Calculated properties

crystal	space group	case	theory	remark	result
monoclinic Zr$_{2}$WMoS$_{8}$	Pm, #6	Hf$_{Zr}$ (site 2 of 2), on 1 of 8 sublattice sites	GFN1-xTB (tight binding)	-	electronic density of states near the Fermi level (within about 0.4 eV) 0.505 states/eV per atom
monoclinic Ga$_{3}$Al$_{2}$P$_{5}$	C2, #5	-	HSE06	-	separation of the closest pair of atoms 2.367 Å
Pb₂SSeSn₈Te₈	Cmmm	-	rev-vdW-DF2	-	mixing energy relative to PbSn$_{4}$SeTe$_{4}$ and PbSn$_{4}$STe$_{4}$ in the I4/mmm structure 0.152 meV atom⁻¹
orthorhombic Pd$_{3}$Au$_{4}$	Immm, #71	(010)-oriented surface, film thickness 3.9 Å	r2SCAN	-	mean nearest-neighbor separation 2.782 Å; geometric slab thickness excluding atomic radii 2.078 Å; separation of the closest pair of atoms 2.777 Å
LiNbO3-type MgTiO$_{3}$	-	H$_{O}$, on 1 of 24 sublattice sites	DD-RSH-CAM	-	calculated energy gap between occupied and unoccupied states 3.879 eV; net spin magnetisation per cell 1 μB; maximum atom-resolved spin moment 0.881 μB
monoclinic Mg$_{2}$Hg$_{4}$S$_{2}$TeSe$_{3}$	Cm, #8	-	PBEsol	-	density 6.412 g cm⁻³; mean nearest-neighbor separation 2.587 Å; unit-cell edge length a 22.11 Å; cell length b 4.293 Å; c-axis lattice parameter 7.398 Å; lattice parameter β (conventional cell) 109.3 °
orthorhombic Sc$_{2}$Pt$_{5}$Zn	Pbam, #55	-	PBEsol	-	Debye temperature Θ$_{D}$ from the average sound velocity 333.6 K
Ga4S3Te3	Cm	sheet, 2 layers	LDA	-	cleavage energy 0.2 J m⁻²
trigonal Co$_{7}$NiCu$_{4}$	P3m1, #156	Pd$_{Co}$ (site 4 of 7), 4.76% Pd doping	HSE06	doubtful: the cell isn't fully relaxed	electronic density of states near the Fermi level (within about 0.4 eV) 0.322 states/eV per atom; spin polarization ratio near the Fermi energy -29.58 %; net spin magnetisation per cell 41.9 μB; maximum atom-resolved spin moment 2.229 μB
Sn3Ge6Si14P	P1	close pair	r2SCAN	doubtful	pair association energy (negative favors association) 0.768 eV
orthorhombic CdMg$_{2}$ZnTe$_{4}$	Pmm2, #25	-	HSE06	-	calculated bandgap 2.4 eV
CaTiF$_{6}$	-	(001) thin film, thickness ~8 Å, Br replacing the outermost F atoms	TASK	-	calculated min. direct gap 3.538 eV